bare W(110) versus amorphous SiO2 with 4.1 OH per nm², initial uptake of bis(cyclopentadienyl)dimethylhafnium after the inhibitor 3-hexyne (100 Pa; a full layer wherever it stays), precursor at 10 Pa by transition-state theory on optB88-vdW//r2SCAN+rVV10 (no better than guessing on published processes) (remark: r2SCAN+rVV10 missed its lab check on sticking probabilities; first steps on ideal surfaces, not a film's selectivity; one patch of a glass that a learned potential made; the slab has a lower form; this approach missed its lab check on selectivity; uptake on W(110) may be too low) → log10(R_W(110)/R_SiO2) for uptake at 150 °C -34.0, log10(R_W(110)/R_SiO2) for uptake at 250 °C -29.1